First-principles data

Task: estimate the r2SCAN result for HfO2 (P21/c) (baddeleyite structure, axes a < b < c, β = 100°, in biaxial tension in (001), equal strains in the plane, free along its normal).
Answer: in-plane normal stress along [010] at maximum stress (tension positive) 21.4 GPa, normal stress along the in-plane direction transverse to [010] at the highest stress (tensile positive, compressive negative) 19.0 GPa, shortest Hf–O bond length at peak stress among bonds present in the unstrained crystal 2.1 Å, maximum Hf–O bond length at peak stress (bonds as defined in the unstrained crystal) 2.43 Å, smallest oxygen–oxygen separation at maximum stress between atoms that were neighbours at zero strain 2.58 Å and d_max(O–O) at peak stress over the neighbour pairs of the undeformed lattice 2.66 Å

Q: What does r2SCAN give for InP (F-43m, #216) ((110) biaxial tension, equal in-plane strains, zero out-of-plane normal stress)?
A: The in-plane normal stress along [001] at maximum stress (tension positive) is 11.8 GPa, the normal stress along the in-plane direction transverse to [001] at the highest stress (tensile positive, compressive negative) is 11.9 GPa, the shortest In–P bond length at peak stress among bonds present in the unstrained crystal is 2.64 Å and the maximum In–P bond length at peak stress (bonds as defined in the unstrained crystal) is 3.02 Å.

Q: What does r2SCAN give for GaN (P6_3mc, #186) (wurtzite-type, equal biaxial tensile strain parallel to (0001), out-of-plane lattice parameter optimized)?
A: The in-plane normal stress along [2-1-10] at maximum stress (tension positive) is 32.8 GPa, the normal stress along the in-plane direction transverse to [2-1-10] at the highest stress (tensile positive, compressive negative) is 32.8 GPa, the shortest Ga–N bond length at peak stress among bonds present in the unstrained crystal is 1.95 Å and the maximum Ga–N bond length at peak stress (bonds as defined in the unstrained crystal) is 2.14 Å.

Q: What does r2SCAN give for GaAs (F-43m, #216) ((100) biaxial tension, equal in-plane strains, zero out-of-plane normal stress)?
A: The in-plane normal stress along [010] at maximum stress (tension positive) is 11.8 GPa, the normal stress along the in-plane direction transverse to [010] at the highest stress (tensile positive, compressive negative) is 11.8 GPa, the shortest Ga–As bond length at peak stress among bonds present in the unstrained crystal is 2.65 Å and the maximum Ga–As bond length at peak stress (bonds as defined in the unstrained crystal) is 2.65 Å.